## amorphous SiO2 with 4.1 F per nm², C atom (bonded to 3 H and C; one of 4 alike) of intact adsorbed Hf(NEtMe)4, coverage 0.69 per nm²
HSE06 ΔSCF on r2SCAN+rVV10 geometries results
remark: its lab check passed, but had no case like this; one small patch, and a learned potential made the glass; the surface is metastable, as it has a lower form
EB(C 1s) (adsorbate-free surface E_vac = 0, calibrated to one experimental line): 290.58 eV

## amorphous Ta2O5 with 4.7 OH per nm², C atom (in C9H24N3Zr; bonded to 3 H and N; one of 3 alike) of the adsorbed product of the step O-H* + Zr(NEtMe)4 → O-Zr(NEtMe)3* + HNEtMe, coverage 0.79 per nm²
r2SCAN ΔSCF on r2SCAN+rVV10 geometries results
remark: its lab check passed, but had no case like this; one small patch, and a learned potential made the glass; the surface is metastable, as it has a lower form; the product may have lower forms
EB(C 1s) (adsorbate-free surface E_vac = 0, calibrated to one experimental line): 290.21 eV

## a-InGaZnO4 (6.9 OH/nm²), C atom (in C8H18N2W; bonded to N and 3 C; one of 2 alike) of the adsorbed product of the step O-H* + O-W(NtBu)2(NMe2)* → (O)2W(NtBu)2* + HNMe2 (earlier: W(NtBu)2(NMe2)2 binds at O-H and loses NMe2 as HNMe2), at a coverage of 0.86/nm²
PBEsol ΔSCF on r2SCAN+rVV10 geometries results
remark: its lab check passed, but had no case like this; one small patch, and a learned potential made the glass; the surface is metastable, as it has a lower form; the product may have lower forms
EB(C 1s) (adsorbate-free surface E_vac = 0, calibrated to one experimental line): 290.84 eV

## uncovered (110) face of tantalum, C atom (in C3H9Si; bonded to 3 H and Si, and to Ta of the surface; one of 2 alike) of reacted SiMe3Cl (split into C3H9Si (on Ta) and Cl (on Ta)), at a coverage of 0.81/nm²
r2SCAN ΔSCF on r2SCAN+rVV10 geometries results
remark: its lab check passed, but had no case like this; other products may be lower
EB(C 1s) (EF = 0, calibrated to one experimental line): 283.91 eV